Simulation summary

SnSi7C8 (R3m) | GFN1-xTB (tight binding) | me*: 0.51 m₀
AgNaSe4SnZn (C2), at 2 GPa | PBE | me*: 0.20 m₀
F6Pb2Zn (I4/mmm), at 2.5 GPa | rVV10 | me*: 0.84 m₀
HfO9Pb3TiZr (P3m1), -1% biaxial strain in the (0001) plane | GLLB-SC (remark: doubtful) | me*: 1.77 m₀
NbO4Sc (P-4m2) | mBJ (remark: doubtful) | me*: 0.89 m₀
ordered Al0.4Ga0.6P (R3m) | PBEsol | me*: 0.36 m₀
ordered MoSe1.5Te0.5 (P3m1) | LDA | me*: 0.50 m₀
ordered In0.75Al0.25N (Cm), -0.75% biaxial strain in the (001) plane | RPBE | me*: 0.07 m₀